Computed values

compound, method, remark, adsorption energy (negative values indicate binding) [eV], "energy of formation from Mo(s), HF(g) and H2(g) [eV]"
MoF3 adsorbed on Mo(110), r2SCAN+rVV10//rev-vdW-DF2, "the same calculation in rev-vdW-DF2 missed its lab check; some starts fell apart, so it may be short-lived", -4.24, -3.10